Formula & Symmetry & Method & Result \\
\hline
BaMg$_6$Bi$_4$ & I4/mmm & r2SCAN+rVV10 & ε″ (interband, 3 eV) 16; ε″ (interband, 5 eV) 6.5 \\
Dy$_2$Co(SO$_4$)$_2$(TeO$_3$)$_2$ & P$\bar{1}$ & r2SCAN+U & m$_e$* along a 24 m₀ \\
YbPtIn4 & Cmcm & DFT (r2SCAN) & Fermi-level DOS including spin-orbit effects 0.83 per eV per atom \\
Y4Pd12Ga & Im-3m & DFT (r2SCAN) & average net Bader charge per Y atom 1.78 e; average net Bader charge per Pd atom -0.64 e; average net Bader charge per Ga atom 0.51 e \\
CaZn3Al2 & Cmcm & DFT (r2SCAN) & mean Bader basin volume V$_{Bader}$ of Ca 14.9 Å3; mean Bader basin volume V$_{Bader}$ of Zn 22.6 Å3; mean Bader basin volume V$_{Bader}$ of Al 14.0 Å3 \\
FeRu$_4$ZnGa$_2$ & P4/mmm & DFT (r2SCAN) & largest local spin moment inside an integration sphere 2.96 Bohr magnetons \\
WMoTe$_2$Se$_2$ & P3m1 & r2SCAN+rVV10 & mean Bader basin volume V$_{Bader}$ of W 15.5 Å3; mean Bader basin volume V$_{Bader}$ of Mo 15.0 Å3; mean Bader basin volume V$_{Bader}$ of Te 28.6 Å3; mean Bader basin volume V$_{Bader}$ of Se 25.2 Å3 \\
EuGe(PO$_4$)$_2$ & C2/m & hybrid DFT (HSE06) & calculated energy gap 2.74 eV \\
Pt$_4$Ag & Immm & DFT (r2SCAN) & ε″ (interband, 0.5 eV) 144; ε″ (interband, 0.75 eV) 101; ε″ (interband, 1 eV) 79; ε″ (interband, 1.25 eV) 51; ε″ (interband, 1.5 eV) 35; ε″ (interband, 2 eV) 22 \\
Ti$_4$BN$_2$ & Cmcm & DFT (r2SCAN) & reflectivity at 450 nm 47 %; reflectivity at 550 nm 46 %; reflectivity at 633 nm 50 %; reflectivity at 650 nm 51 % \\
Cs$_2$FeMoS$_4$ & Fddd & r2SCAN+rVV10 & E$_f$ -1.11 eV per atom \\
Ga$_2$Te$_2$S & Cc & r2SCAN+rVV10 & shortest Ga–S bond length 2.34 Å; shortest Ga–Te bond length 2.54 Å \\
PbIn2UBr8 & No. 2 & r2SCAN+U & modulus of the U atomic spin moment with SO coupling 1.84 Bohr magnetons; net spin magnetic moment including spin–orbit interaction 1.90 μB per formula unit \\
CaIrSn & P4/nmm & DFT (r2SCAN) & mean atomic volume 23.1 Å^3/atom \\
NaBaScSi$_2$O$_7$ & P2$_1$/m & DFT (r2SCAN) & elastic stiffness C46 16.0 GPa \\
Y7Cu3 & P63mc & DFT (r2SCAN) & shortest Y–Cu bond length 2.84 Å \\
YVPd$_6$ & P4/mmm & DFT (r2SCAN) & plasma frequency ω$_p$ 3.23 eV; v$_F$,rms 4.00 ×10⁵ m/s; interconnect figure of merit ρλ 20.5 ×10⁻¹⁶ Ω m²; plasma frequency along the direction where it is lowest 2.55 eV; highest plasma frequency ω$_p$ in any direction 3.52 eV; ρ × λ (best axis) 16.6 ×10⁻¹⁶ Ω m² \\
Rb$_2$NiCl$_6$ & Fm$\bar{3}$m & r2SCAN + SOC & Δ$_{SO}$ 0.069 eV; energy separation of the spin-split valence bands 0.00 meV; valence-band spin-splitting coefficient α 0.00 eV Å; spin-splitting energy ΔE (CB) 0.00 meV; conduction band spin splitting parameter α$_c$ 0.00 eV Å \\
La$_2$YSb$_3$ & P$\bar{3}$m1 & r2SCAN+rVV10 & total solar absorptance of an opaque surface 61 %; VLT (10 nm film) 37 %; spectral extent of optical hyperbolicity 0.00 eV; mean imaginary part of the interband dielectric function from 800 to 2500 nm 10 \\
Na2LiCaCl5 & Cmc21 & r2SCAN+rVV10 & electric field gradient V$_{zz}$ at Li 0.095 ×10²¹ V/m²; EFG asymmetry (Li) 0.64; abs(C$_Q$) for Li 0.092 MHz; highest NQR transition frequency for Li 0.049 MHz; electric field gradient V$_{zz}$ at Ca 0.69 ×10²¹ V/m²; EFG asymmetry (Ca) 0.89 \\
C10H14ClNO3 & P21 & hybrid DFT (HSE06) & calculated energy gap 4.72 eV \\
ScNiSi & Pnma & DFT (r2SCAN) & electric field gradient V$_{zz}$ at Sc -0.82 ×10²¹ V/m²; EFG asymmetry (Sc) 0.54; abs(C$_Q$) for Sc 4.38 MHz; highest NQR transition frequency for Sc 0.910 MHz; electric field gradient V$_{zz}$ at Ni 2.33 ×10²¹ V/m²; EFG asymmetry (Ni) 0.81 \\
RbAc(SeO$_3$)$_2$ & Cc & DFT (r2SCAN) & mean Bader basin volume V$_{Bader}$ of Rb 27.1 Å3; mean Bader basin volume V$_{Bader}$ of Ac 21.7 Å3; mean Bader basin volume V$_{Bader}$ of Se 16.5 Å3; mean Bader basin volume V$_{Bader}$ of O 17.6 Å3 \\
LaAgIn$_3$ & I4mm & DFT (r2SCAN) & mean atomic volume 25.6 Å^3/atom \\
AlOBr & Pca2$_1$ & r2SCAN + SOC & energy separation of the spin-split valence bands 0.00 meV; valence-band spin-splitting coefficient α 0.05 eV Å; spin-splitting energy ΔE (CB) 0.00 meV \\
EuPdAt$_4$O$_{12}$ & C2 & DFT (r2SCAN) & site-projected magnetic moment of Eu 6.51 Bohr magnetons \\
Cu2Al3 & R-3m & DFT (r2SCAN) & Cu 3d electron count per atom (filled states) 9.7; occupied Cu 3d band center relative to the Fermi level -3.87 eV; Al 3p electron count per atom (filled states) 2.4; occupied Al 3p band center relative to the Fermi level -4.46 eV \\
BaPt$_2$GaSn & P4/nmm & DFT (r2SCAN) & Ga 4p electron count per atom (filled states) 2.1; occupied Ga 4p band center relative to the Fermi level -3.21 eV; Sn 5s electron count per atom (filled states) 1.6; occupied Sn 5s band center relative to the Fermi level -7.66 eV; Sn 5p electron count per atom (filled states) 2.9; occupied Sn 5p band center relative to the Fermi level -3.29 eV \\
KLu(SO$_4$)$_2$ & R$\bar{3}$ & DFT (r2SCAN) & mean atomic volume 14.2 Å^3/atom \\
CsRb$_2$BiI$_6$ & R3 & r2SCAN+rVV10 & Cs 5p electron count per atom (filled states) 6.0; Cs 5p-band center vs. VBM (occupied states) -7.12 eV; Rb 4p electron count per atom (filled states) 6.0; Rb 4p-band center vs. VBM (occupied states) -9.67 eV; Bi 6s electron count per atom (filled states) 2.0; Bi 6s-band center vs. VBM (occupied states) -9.75 eV \\
Zr2Zn16Ga & R3m & DFT (r2SCAN) & mean Bader basin volume V$_{Bader}$ of Zr 16.6 Å3; mean Bader basin volume V$_{Bader}$ of Zn 14.4 Å3; mean Bader basin volume V$_{Bader}$ of Ga 17.3 Å3 \\
Ac$_2$H$_4$Se & R$\bar{3}$m & DFT (r2SCAN) & energy offset between the first and second valence bands 0.54 eV \\